DFT results

a Si vacancy near the interface of SiO2 on 4H-SiC(11-20) (3.8 Å into the 4H-SiC from interface 2, at a site bonded to 4 C) was studied in HSE (remark: one site in one model; shallow levels aren't counted; the defect moves or rebonds away from this site), where its stable charge state q at E_F = E_V (4H-SiC) equals 2 e and its stable charge q for a Fermi energy at the 4H-SiC conduction-band edge equals -3 e.